First-principles data

## ZnMg$_{5}$O$_{6}$ in C2/m, monoclinic, (111) face, top layer Mg$_{2}$O$_{2}$, then MgZnO$_{2}$
r2SCAN results
occupied surface-state level above the bulk VBM: 0.13 eV
depth of empty surface states below the conduction band minimum: 1.06 eV
directionally averaged tensile surface stress: 1.7 N/m

## Bi$_{2}$BaF$_{8}$ in C2/m, monoclinic, (100) face, top layer 2 F, then F
r2SCAN results
occupied surface-state level above the bulk VBM: 0.11 eV
directionally averaged tensile surface stress: 0.9 N/m

## Sr2Ca2As2O in I4/mmm, (116) surface, ending in half a plane of Ca over As
r2SCAN+rVV10 results
occupied surface-state level above the bulk VBM: 0.16 eV
depth of empty surface states below the conduction band minimum: 0.20 eV
directionally averaged tensile surface stress: 0.2 N/m

## barium metaniobate (BaNb$_{2}$O$_{6}$) in C222$_{1}$, orthorhombic, (010) face, top layer 4 O, then 2 O
r2SCAN results
occupied surface-state level above the bulk VBM: 0.80 eV
directionally averaged tensile surface stress: 2.2 N/m

## C$_{6}$H$_{8}$ClCuN$_{2}$ in C2/c, monoclinic, (20$\bar{1}$) face, top layer half a layer of H, then NH, C, C, C, H, CuC, 2 H, HCl, CH, C, N, N, C, CH, HCl, 2 H, CuC, H, C, C, C, NH, 4 H and NH
r2SCAN+rVV10 results
occupied surface-state level above the bulk VBM: 0.37 eV
directionally averaged tensile surface stress: 0.0 N/m

## 3R-silver indium oxide, (01$\bar{1}$2) face, top layer O, then AgIn
r2SCAN results
occupied surface-state level above the bulk VBM: 0.14 eV
directionally averaged tensile surface stress: 0.9 N/m

## TaCsB$_{2}$O$_{6}$ in Pmn2$_{1}$, orthorhombic, (110) face, top layer O (out of BO$_{2}$), then BO (out of BO$_{2}$) and 2 O
r2SCAN results
occupied surface-state level above the bulk VBM: 0.63 eV
directionally averaged tensile surface stress: -0.3 N/m

## Ba(NO3)Cl(100) surface in No. 62, O termination above half a layer of N, 2 O, Cl and Ba
r2SCAN results
occupied surface-state level above the bulk VBM: 0.73 eV
directionally averaged tensile surface stress: 0.4 N/m

## ordered SrSe$_{0.2}$S$_{0.8}$ in C2/m, monoclinic, (101) face, top layer Sr$_{5}$SeS$_{4}$, then Sr$_{5}$SeS$_{4}$
r2SCAN+rVV10 results
occupied surface-state level above the bulk VBM: 0.11 eV
directionally averaged tensile surface stress: 0.9 N/m

## ordered Mg$_{0.5}$Zn$_{0.5}$Te in I$\bar{4}$2d, tetragonal, (101) face, top layer half a layer of Te, then Mg
r2SCAN+rVV10 results
occupied surface-state level above the bulk VBM: 0.11 eV
directionally averaged tensile surface stress: 0.1 N/m

## C2H6CdO6 in P21/c, (001) surface, ending in HO over half a plane of H, H and CO
r2SCAN+rVV10 results
occupied surface-state level above the bulk VBM: 0.27 eV
directionally averaged tensile surface stress: 0.2 N/m

## FeMgCuLaO$_{6}$ in Pc, monoclinic, (010) face, top layer O, then O and La
r2SCAN results
occupied surface-state level above the bulk VBM: 0.19 eV
depth of empty surface states below the conduction band minimum: 0.11 eV
directionally averaged tensile surface stress: 2.4 N/m

## SrFe$_{3}$P$_{3}$O$_{12}$ in Imma, orthorhombic, (010) face, top layer half a layer of O, then half a layer of SrPO$_{2}$, half a layer of O and FeO$_{2}$
r2SCAN+U results
occupied surface-state level above the bulk VBM: 0.12 eV
directionally averaged tensile surface stress: 1.5 N/m

## cesium copper tribromide (CsCuBr$_{3}$) in C222$_{1}$, orthorhombic, (011) face, top layer Br, then Cu (out of CuBr), half a layer of Br, Br (out of CuBr) and Br
r2SCAN+rVV10 results
occupied surface-state level above the bulk VBM: 0.13 eV
depth of empty surface states below the conduction band minimum: 0.17 eV
directionally averaged tensile surface stress: 0.2 N/m